Formula  Symmetry  Method  Remark  E_surf [J/m²]
scandium metaphosphate (1 0 -1)  Cc, No. 9  DFT-r2SCAN  -  1.02
CdZnSi2As4 (1 0 3)  I-4, No. 82  DFT-r2SCAN  may be polar  0.79
PbSn2S5 (1 0 7)  Pnma, No. 62  r2SCAN+rVV10  -  0.39
CoNiBe2 (1 1 1)  Pmc21, No. 26  DFT-r2SCAN  -  2.56